{"compound": "Ti2TaPb", "space_group": "P4/mmm", "method": "r²SCAN", "DOS(E_F) (with SOC) [per eV per atom]": 0.62}
{"compound": "AgInSnSe4", "space_group": "Imma", "method": "r²SCAN+rVV10", "average electron effective mass [mₑ]": 0.09}
{"compound": "Y3Au7Al4", "space_group": "C2/m", "method": "r²SCAN", "absorption cross section per particle volume (C_abs/V) for a small sphere immersed in water, 400 to 700 nm [μm²/μm³]": 21, "absorption cross section per particle volume (C_abs/V) for a small sphere immersed in water, 700 to 1350 nm [μm²/μm³]": 4.8}
{"compound": "Ca2Cr2O7", "space_group": "C2/m", "method": "r²SCAN+U", "separation of the two highest valence bands in the VBM spin channel [eV]": 0.00}
{"compound": "C16H15N3O4", "space_group": "P-1", "method": "r²SCAN+rVV10 shifted to the HSE06 gap", "absorption threshold for vertical transitions at α = 1 μm⁻¹ [eV]": 3.28, "calculated absorption threshold measured from the band-gap energy [eV]": 0.02, "absorption threshold for vertical transitions at α = 10 μm⁻¹ [eV]": 3.39, "direct absorption coefficient at 589 nm [per μm]": 0.00, "photovoltaic efficiency limit of a 0.5 μm film from direct optical transitions [%]": 2.2}
{"compound": "Pd5Ga", "space_group": "Cmmm, No. 65", "method": "r²SCAN", "average volume of palladium atoms by Bader partitioning [Å^3]": 15.3, "average volume of gallium atoms by Bader partitioning [Å^3]": 11.7}
{"compound": "FrTiBr3", "space_group": "C2/m", "method": "HSE", "calculated min. direct gap [eV]": 2.36, "calculated band gap including spin-orbit coupling [eV]": 2.32}
{"compound": "K3Pu2Cl8", "space_group": "Cmmm, No. 65", "method": "r²SCAN+rVV10", "volume per atom [A^3/atom]": 26.9}